Simulation summary

We ran ωB97M-V//ωB97X-D3(BJ) on gaseous As(SiH3)2 (name: bis(silyl)arsenic) and found that its As 4p AO contribution to the excess-electron MO (optimized anion) is 84 %, its H 1s AO contribution to the excess-electron MO (optimized anion) is 11 % and its RMS radius of the excess-electron orbital in the relaxed anion is 1.9 Å. We ran ωB97M-V//ωB97X-D3(BJ) on gaseous As2H4 (name: diarsane) and found that its As 4p AO contribution to the excess-electron MO (optimized anion) is 93 %, its excess-electron orbital weight outside the occupied free-atom shells (relaxed anion) is 5 % and its RMS radius of the excess-electron orbital in the relaxed anion is 2.8 Å. When gaseous AsMe2 (name: dimethylarsenic) is calculated with ωB97M-V//ωB97X-D3(BJ), the As 4p AO contribution to the excess-electron MO (optimized anion) is 92 %, the H 1s AO contribution to the excess-electron MO (optimized anion) is 6 % and the RMS radius of the excess-electron orbital in the relaxed anion is 1.9 Å. When gaseous As(OH) (name: hydroxoarsenic) is calculated with ωB97M-V//ωB97X-D3(BJ), the As 4p AO contribution to the excess-electron MO (optimized anion) is 94 % and the RMS radius of the excess-electron orbital in the relaxed anion is 1.8 Å. When gaseous AsBr2 (name: arsenic dibromide) is calculated with ωB97M-V//ωB97X-D3(BJ) (remark: a ground state's spin is unsure), the As 4p AO contribution to the excess-electron MO (optimized anion) is 85 %, the Br 4p AO contribution to the excess-electron MO (optimized anion) is 14 % and the RMS radius of the excess-electron orbital in the relaxed anion is 1.8 Å. When gaseous AsFBr2 (name: dibromofluoroarsine) is calculated with ωB97M-V//ωB97X-D3(BJ), the As 4p AO contribution to the excess-electron MO (optimized anion) is 72 %, the Br 4p AO contribution to the excess-electron MO (optimized anion) is 21 %, the F 2p AO contribution to the excess-electron MO (optimized anion) is 6 % and the RMS radius of the excess-electron orbital in the relaxed anion is 1.9 Å. When gaseous As(vinyl) (name: vinylarsenic) is calculated with ωB97M-V//ωB97X-D3(BJ), the As 4p AO contribution to the excess-electron MO (optimized anion) is 80 %, the C 2p AO contribution to the excess-electron MO (optimized anion) is 18 % and the RMS radius of the excess-electron orbital in the relaxed anion is 2.1 Å. We ran ωB97M-V//ωB97X-D3(BJ) on gaseous As(OEt)3 (name: triethoxyarsine) (remark: the ion is at best metastable) and found that its As 4p AO contribution to the excess-electron MO (optimized anion) is 70 %, its O 2p AO contribution to the excess-electron MO (optimized anion) is 25 % and its RMS radius of the excess-electron orbital in the relaxed anion is 1.8 Å.